When a (121) slab of perovskite SmInO3 is calculated with r2SCAN+rVV10 (remark: about 0.6 eV less on a face of like energy; 4f levels left out), the semilocal electron affinity χ = E_vac − EC is 3.32 eV and the ionisation potential from a semi-local functional is 6.75 eV.

We ran r2SCAN meta-GGA on a (001) slab of tetragonal lithium calcium silicate (Li2CaSiO4) (space group I-42m) and found that its semilocal electron affinity χ = E_vac − EC is -1.06 eV and its ionisation potential from a semi-local functional is 5.15 eV.

When a (0001) slab of trigonal calcium iodide (CaI2) (space group P-3m1) is calculated with r2SCAN+rVV10, the semilocal electron affinity χ = E_vac − EC is 2.86 eV and the ionisation potential from a semi-local functional is 6.59 eV.

We ran r2SCAN+rVV10 on a (010) slab of monoclinic TlAsO2 (space group Cc) (remark: a learned potential puts a cut that couldn't be used 0.06 J/m² lower) and found that its semilocal electron affinity χ = E_vac − EC is 2.99 eV and its ionisation potential from a semi-local functional is 5.54 eV.

When a (211) slab of pyrochlore yttrium pyrogermanate is calculated with r2SCAN+rVV10, the semilocal electron affinity χ = E_vac − EC is 2.73 eV and the ionisation potential from a semi-local functional is 6.90 eV.

When a (10-10) slab of 2H-silver aluminate is calculated with r2SCAN+rVV10, the semilocal electron affinity χ = E_vac − EC is 3.92 eV and the ionisation potential from a semi-local functional is 5.83 eV.

We ran r2SCAN+rVV10 on a (100) slab of monoclinic IrSbSe4 (space group C2/m) and found that its semilocal electron affinity χ = E_vac − EC is 4.86 eV and its ionisation potential from a semi-local functional is 5.49 eV.

When the (110) surface of zinc-blende BeSe (space group F-43m) is calculated with r2SCAN+rVV10, the semilocal electron affinity χ = E_vac − EC is 3.12 eV and the ionisation potential from a semi-local functional is 6.19 eV.

When a (110) slab of eulytine-type bismuth germanate is calculated with r2SCAN+rVV10, the semilocal electron affinity χ = E_vac − EC is 2.66 eV and the ionisation potential from a semi-local functional is 6.82 eV.

We ran r2SCAN+rVV10 on the (010) surface of Rb2USi4O12 (space group P-1) and found that its semilocal electron affinity χ = E_vac − EC is 3.53 eV and its ionisation potential from a semi-local functional is 6.39 eV.

When a (100) slab of cubic Si3As4 (space group P-43m) is calculated with r2SCAN+rVV10, the semilocal electron affinity χ = E_vac − EC is 4.55 eV and the ionisation potential from a semi-local functional is 5.16 eV.

When a (111) slab of half-Heusler zirconium nickel tin is calculated with r2SCAN+rVV10 (remark: from the mean of two faces 1.1 eV apart; about 0.4 eV more on a face of like energy), the semilocal electron affinity χ = E_vac − EC is 3.53 eV and the ionisation potential from a semi-local functional is 4.15 eV.